Computed values

With r²SCAN, with independent particles, we obtain for SrCu4Ag (Cmmm, orthorhombic) an optical constant k of the film at 248 nm of 1.59 and a film RI at 248 nm of 1.18. With r²SCAN, with independent particles, we obtain for NpPu6O12 (R-3, rhombohedral) an optical constant k of the film at 248 nm of 0.52 and a film RI at 248 nm of 2.47.